DFT results

Compound & Case & Theory & Remark & Result \\
\hline
near-interface H interstitial at HfO2 on GaN(0001) & 1.1 Å into the amorphous HfO2 from interface 1, the Ga face, (0001), of GaN against HfO2, bonded to 1 O at charge +1, bonded to 1 Ga + 1 Hf at charge -1 & HISS & one site in one model; a metastable level in HSE06; the H stays a proton, with its electrons on the stack's own atoms; its depth differs with its charge; the same calculation in HSE06 missed its lab check & trap energy E_T − E_V for the 0/-1 transition, with respect to the GaN valence band 2.07 eV \\
F on N's site near the interface of Si3N4 on the polar faces of GaN & 6.1 Å into the GaN from interface 1, the Ga face, (0001), of GaN against Si3N4 & TASK & one site in one model; the same calculation in HSE06 missed its lab check & trap energy E_T − E_V for the +2/0 transition, with respect to the GaN valence band 2.32 eV \\
V_N + 2H defect close to the Al2SiO5/GaN(0001) interface & 1.5 Å deep in GaN, interface 1, Ga-face (0001) GaN/Al2SiO5 & HISS & one site in one model; its depth differs with its charge; the same calculation in HSE06 missed its lab check & trap energy E_T − E_V for the +1/-1 transition, with respect to the GaN valence band 3.60 eV \\
H-decorated V_O near the interface between Al2O3 and GaN(0001) & interface 1 between GaN (Ga face, (0001)) and amorphous Al2O3, 2.7 Å into the Al2O3 & HSE06 & one site in one model; a metastable level; includes a wider rearrangement of the stack; this method missed its lab check & trap energy E_T − E_V for the 0/-1 transition, with respect to the GaN valence band 2.77 eV \\
O-decorated V_N near the interface between SiO2 and GaN(1-100) & located in GaN, interface 1 at a distance of 0.5 Å & HISS & one site in one model; a metastable level in HSE06; the same calculation in HSE06 missed its lab check & trap energy E_T − E_V for the +1/0 transition, with respect to the GaN valence band 3.63 eV; trap energy E_T − E_V for the 0/-1 transition, with respect to the GaN valence band 3.09 eV \\